| formula | functional | remark | formation energy relative to Ru(s) [eV] |
|---|---|---|---|
| atomic Ru adsorbed on Ru(10-11) | r²SCAN+rVV10//rev-vdW-DF2 | the same calculation in rev-vdW-DF2 missed its lab check | 0.86 |